Simulation summary

Interstitial Pd in hexagonal La2O3 (P-3m1) (in the lowest form on its migration path) was studied in DFT-r2SCAN (remark: a rival form or path lies close; not checked against measurements), where its minimum principal component of the elastic dipole tensor, charge state +2, Fermi level at the valence band maximum (positive for expansion) equals 6.1 eV, its second-largest principal value of the elastic dipole tensor P$_{ij}$ at q = +2 with the Fermi level at the valence band edge (positive sign for expansion) equals 10.8 eV and its most positive principal value of the elastic dipole tensor for charge state +2, Fermi level pinned at the VBM (positive for an expansive defect) equals 20.0 eV. a zero-bias junction of w-AlN(0001) with O-terminated IrO$_{2}$(101) on both sides (8 cation planes thick, rutile IrO2 strained to fit the film, single domain, polarized from bottom to top, with one N vacancy in the outermost layer at the top interface, one per 50 Å², neutral cell) was studied in r2SCAN+rVV10 (remark: not checked against measurements; an electrode reconstructed), where its defect formation energy of the vacancy (chemical potential from N$_{2}$ at 0 K, no correction applied) equals 3.84 eV, its ΔN$_{e}$ (Bader, defect to bottom electrode's own atoms) equals 0.00 and its net electrons gained by the top electrode's host atoms from the defect (QTAIM) equals 0.72. C incorporated on the Si sublattice complexed with interstitial K in α-quartz SiO$_{2}$ (No. 154) (ground-state configuration in each charge state) was studied in DD-r2SCAN (remark: depends on the cell's size; not checked against measurements), where its Ω$_{rel}$ for q = +1 with E$_{F}$ at the valence-band maximum equals -7.3 Å^3, its relaxation volume of the defect with charge +1, electron chemical potential at the CBM equals 13.4 Å^3, its formation energy shift per percent of tensile biaxial (001) strain, q = +1, at E$_{F}$ = E$_{V}$ equals -10 meV/%, its dE_f/dε for uniaxial stress ∥ [100] (ε > 0 in tension, q = +1, E$_{F}$ = E$_{VBM}$, min. over orientations) equals -55 meV/% and its max ∂E$_{form}$/∂ε for [100] uniaxial stress, tension positive, maximum taken over orientations, charge state q = +1, ε$_{F}$ = VBM equals 35 meV/%. Within HSE06-D3(BJ)//r2SCAN+rVV10, the reaction GaCl3(g) + NH2* → NH(GaCl2)* + HCl(g) (exchange with a surface group; the two bonds swap partners) at a surface In atom on otherwise H-covered InN(0001) (H on three top atoms in four, a neighbouring In bears H, 1.30 nm² cell) (remark: not checked against measurements; other bonds change too; the saddle may be that of another motion; the surface rearranged as it relaxed) is found to have an activation barrier relative to an intermediate of 2.73 eV, a transition-state energy relative to the separated reactants of -0.61 eV, a reverse activation energy from an intermediate of 1.39 eV and an E$_{a}$,overall incl. desorption (largest energy increase from any state to a later one) of 2.97 eV. the reaction SiH2Cl2* → SiH2Cl* + Cl* on Si-terminated MnP-type RhSi(011) (axes b < a < c) precovered with 4.4 CH2CHCH2 per nm² (surface cell area 1.58 nm²) was studied in optB88-vdW//rev-vdW-DF2 (remark: the same calculation in rev-vdW-DF2 missed its lab check on clean surfaces' barriers; the layer rearranges into a higher form than its reference, and a lower one may exist; the barrier may be too high, as the path starts above the reactants' lowest state), where its reverse E$_{a}$ relative to isolated adsorbed products equals 2.54 eV. Within rev-vdW-DF2, solid Ga(C4H10NO)(tBu)2 (C4H10NO has SMILES CNCCC[O-]) (molecular crystal, space group Pbcn, 8 formula units per primitive cell) is found to have a mean bond length ⟨d(Ga–O)⟩ of 1.907 Å, a mean bond length ⟨d(Ga–C)⟩ of 2.029 Å, a mean bond length ⟨d(Ga–N)⟩ of 2.128 Å, a closest approach of oxygen and hydrogen atoms in different molecules of 1.95 Å, a closest approach of carbon and hydrogen atoms in different molecules of 2.56 Å and a min. intermol. H-H dist. of 2.04 Å. Within rev-vdW-DF2//r2SCAN+rVV10, initially bare Co(0001), after adsorbing 1.6 Cl per nm² (0.63 nm² cell) (remark: r2SCAN+rVV10 missed its lab check on level shifts) is found to have a work function of 5.19 eV and a ΔWF vs. unmodified surface of -0.04 eV. Br migration by the interstitial mechanism in Ta (Im-3m) was studied in DFT-r2SCAN (remark: not checked against measurements), where its E$_{m}$ (3D diffusion, without ZPE) equals 0.70 eV and its E$_{m}$ (3D diffusion, with ZPE) equals 0.68 eV. Fe on C's site in C (Fd-3m) (charge +1, spin 1/2, about D2d symmetry, nucleus: C with 4 C at 1.54 Å, 3.56 Å from the atom with the most spin, mean of 4 alike) was studied in r2SCAN on HSE06 geometries, where its local spin population from Voronoi analysis equals 0.000 electrons. The band of the Si-H stretch of SiH3 bonded to O (the 3rd highest in wavenumber of 3 such; one mode per cell) at the reacting site before the step O-H* + O-SiH3* → (O)2SiH2* + H2 (earlier: SiH3(NiPr2) binds at O-H and loses NiPr2 as HNiPr2) on amorphous InGaZnO4 with 6.9 OH per nm² (1.2 nm² cell) was studied in r2SCAN+rVV10 (remark: one small patch, and a learned potential made the glass), where its average bond length for the stretching mode equals 1.499 Å and its Cartesian spring constant between the bonded atoms along the internuclear axis equals 14.6 eV/Å². Ru substituting for Al at the coincidence interface of NiAl(110) with Si-terminated 3C-SiC(111) (substituting on the most compressed Al site, one solute atom per 1.16 nm², matched at 10:14 surface cells, rotated by 10.9°, SiC strained by 1.4% and -0.6%) was studied in DFT-r2SCAN (remark: not checked against measurements; an idealized interface, with no sites tried inside the SiC), where its E$_{seg}$ relative to a substitutional site in bulk NiAl (negative if bound) equals 0.08 eV. Zn$_{2}$SnO$_{4}$ (P$_{4122}$) with 6.25% of the Zn sites occupied by In (1.5×10²¹ cm⁻³) (uncharged dopants in a regular array, each next to 6 oxygen atoms, r2SCAN lattice as before doping, point symmetry 2 at the dopant, SOC ignored) was studied in HSE06 on r2SCAN geometries (remark: not checked against measurements; another form is close in energy, and other methods may prefer it), where its doping-induced shift of the lowest VBM-derived level equals -0.224 eV, its lowest-sublevel spectral weight of the split valence band edge E$_{v}$ equals 15 %, its shift of the second-lowest VBM sublevel (doped − undoped) equals -0.050 eV, its Bloch spectral weight of the second level of the split VBM in order of increasing energy equals 51 %, its energy shift with doping of the third-lowest level split from the valence band edge equals 0.007 eV and its percentage spectral weight of the third-lowest split VBM level equals 27 %. Sn incorporated on the Se sublattice in triclinic Ge$_{4}$SeS$_{3}$ (No. 2) (atomically ordered alloy) was studied in r2SCAN+rVV10 (remark: this charge state isn't settled), where its nearest-neighbour Sn–Ge distance, charge state -2 equals 2.64 Å and its Sn off-site displacement, q = -2 equals 0.09 Å. Within a collision-limit estimate on ωB97M(2)//PBE0-D3(BJ), the gas-phase reaction [IrCl(PF3)2]2 → 2 IrCl(PF3)2 (remark: not checked against measurements) is found to have a log10 of an upper bound on the high-pressure rate constant in s⁻¹ at 200 °C of -8.0, a log10 of an upper bound on the high-pressure rate constant in s⁻¹ at 300 °C of -3.1 and a log10 of an upper bound on the high-pressure rate constant in s⁻¹ at 400 °C of 0.3. Within r2SCAN+rVV10//rev-vdW-DF2, the reaction HfHCp(NH)* → HfCp(NH)* + H* on Hf/N-terminated HfN(100) (remark: the same calculation in rev-vdW-DF2 missed its lab check) is found to have a forward activation barrier from the adsorbed reactant of 1.17 eV. A Hf atom (bonded to 4 N, and to 2 O of the surface) of intact adsorbed Hf(NMe2)4 on hydroxylated (001) surface of anatase TiO$_{2}$ with 4.7 terminal OH groups per nm² (0.78 nm⁻² coverage) was studied in PBEsol ΔSCF on r2SCAN+rVV10 geometries (remark: its lab check passed, but had no case like this; the real surface's full reconstruction is left out; its calibration, in a metal, may not carry over; at best metastable, as a reacted form is lower; less sure for a transition metal in a compound), where its Hf 4f7/2 binding energy (referenced to the vacuum level of the adsorbate-free surface, calibrated to one measured line) equals 21.04 eV. Within r2SCAN on HSE06 geometries, C incorporated on the Al sublattice complexed with La incorporated on the Al sublattice in corundum (Al$_{2}$O$_{3}$) (charge -2, spin 1/2, about C1 symmetry, nucleus: C with 2 O at 1.41 to 1.43 Å, 1 Al at 2.11 Å and 1 La at 2.78 Å, part of the defect and with the most spin) (remark: in a test radical the isotropic part was over 25% off the all-electron value) is found to have an A$_{iso}$(¹³C) of 312 MHz and an axial component b of the carbon-13 hyperfine tensor (A∥ = a + 2b) of 87.2 MHz. the Ru(CO)$_{4}$* → Ru(CO)$_{3}$* + CO* step on a mixed Ru/Si-terminated CsCl-type RuSi(110) slab carrying 14.4 extra Si atoms per nm² (surface cell area 0.97 nm²) was studied in r2SCAN+rVV10//rev-vdW-DF2 (remark: the same calculation in rev-vdW-DF2 missed its lab check on clean surfaces' barriers; an adsorbed state may be short-lived), where its forward activation barrier from the adsorbed reactant equals 0.28 eV. An O atom (bonded to 1 In and 2 Zn; 3.30 Å from the defect) at an O vacancy (charge +2; the missing O was bonded to 1 In and 3 Zn; nearest metals In at 1.9 Å, Zn at 2.2 Å, Zn at 2.6 Å, Zn at 3.0 Å and Zn at 3.3 Å) in a-InZnO (In:Zn = 1:1) was studied in DFT-r2SCAN (remark: such values missed their lab check; a learned potential made the glass; includes a lasting rearrangement of the glass; the sign means little, as η is near 1), where its ¹⁷O quadrupole coupling constant (C_Q) equals 3.38 MHz and its electric field gradient asymmetry parameter equals 0.96. An O atom (bonded to 4 Zn at 1.87 to 2.12 Å) in a-GaZnO (Ga:Zn = 1:5) (defect-free quenched configuration #6) was studied in r2SCAN with semicore states (remark: such values missed their lab check; a learned potential made the glass), where its ¹⁷O quadrupole coupling constant (C_Q) equals 2.51 MHz. Si_B at the perfect screw dislocation in cubic BN (No. 216) (b = 1/2⟨110⟩, u = ⟨110⟩, minimum-energy core found, linear defect density of one per 10.2 Å) was studied in DFT-r2SCAN, where its shortest bond length of Si at the dislocation core in the +1 charge state equals 1.64 Å, its Loewdin partial charge of the silicon atom at the dislocation core, for overall defect charge +1 equals 1.63 e, its distance of the lowest-energy site from the dislocation core centre, charge state +1 equals 1.9 Å and its excess Voronoi volume of its most stable site in the clean dislocation core, for charge state +1 equals 1.1 %. H incorporated on the Te sublattice in zinc-blende CdTe was studied in DD-RSH-CAM (remark: this method missed its lab check), where its highest stable defect charge state equals 1 e and its lower limit of the stable charge states equals -1 e. The band of the N-H stretch of weakly hydrogen-bonded NH bonded to two Si (3 modes per cell) at the reacting site before the step N-H* + HfBr4 → N-HfBr3* + HBr on (0001) face of beta-Si$_{3}$N$_{4}$ carrying 6.0 NH$_{2}$ sites and 6.0 NH sites per nm² (cell area 1.5 nm²) was studied in r2SCAN+rVV10, where its average bond length for the stretching mode equals 1.021 Å, its Cartesian spring constant between the bonded atoms along the internuclear axis equals 38.1 eV/Å² and its H···N hydrogen-bond length equals 2.24 Å. The reaction Si2Cl6(g) → SiCl3* + SiCl3* (dissociative adsorption) at the two atoms of one dimer (bare Ge and bare Ge) on H-terminated Ge(001)-(2×1) except at the reaction site (2.56 nm² surface cell) was studied in transition-state theory on HSE06-D3(BJ)//r2SCAN+rVV10 (remark: r2SCAN+rVV10 missed its lab check on barriers; a higher saddle may lie on the way; a lower path may exist; other bonds change too), where its decadic logarithm of the rate per available site in 1/s, from the gas phase over the barrier, at 1 Torr and 300 °C equals -1.4, its decadic logarithm of the rate per available site in 1/s, from the gas phase over the barrier, at 1 Torr and 400 °C equals -1.2 and its decadic logarithm of the rate per available site in 1/s, from the gas phase over the barrier, at 1 Torr and 500 °C equals -1.0.